Simulation summary

Calculations on the (11-20) surface of Hf2PbC (space group P63/mmc) (5.0 Å film) with r2SCAN+rVV10+SOC yield a DOS within ~0.2 eV of E$_{F}$ of 0.617 states/eV per atom.

With DFT (r2SCAN), we obtain for ZrAsS (space group C2/m, #12) a DOS within ~0.4 eV of E$_{F}$ of 0.173 states/eV per atom.

With DFT (PBEsol), we obtain for Pd$_{2}$Te (space group I4/mmm, #139) a formation energy per atom of -0.29 eV per atom.

Calculations on ZnGaInO$_{4}$(11$\bar{2}$0) surface (space group R3m, #160) (5.0 Å film) with HSE06+D3(BJ) (remark: doubtful: the cells may differ in a second way, such as a distortion that only some of them made, so their differences needn't come from the stated change) yield a calculated band gap of 2.60 eV. When bulk ZnGaInO4 (R-3m) is measured, the band gap is 3.5 eV (single crystal).

Calculations on Zn$_{2}$Hg$_{2}$S$_{3}$Te(11$\bar{2}$0) surface (space group P3m1, #156) (6.1 Å film) with hybrid DFT (HSE06) yield a calculated smallest direct gap of 2.237 eV.

With HISS, we obtain for PdCo$_{5}$(10$\bar{1}$0) surface (space group P$\bar{3}$m1, #164) (6.6 Å film) (remark: doubtful: the cells may be in different spin or electronic states, so their differences needn't come from the stated change) an electron work function of 4.16 eV.

With PBEsol+DMFT, we obtain for Al$_{5}$NiSc (space group P4/mmm, #123) a calculated band gap of 0.00 eV.

Calculations on a (001) film of PtCu2 (about 11 Å thick, with Ni for the outermost Cu) with hybrid DFT (HSE06) (remark: doubtful) yield an electron work function of 5.38 eV.